First-principles data

Compound; Space group; System; Method; Result
K2CuVS4; Fddd; -; DFT-PBEsol; atomic volume 23.8 Å³/atom
In2SSe2; -; sheet; DFT (LDA); VBM depth below vacuum 6.35 eV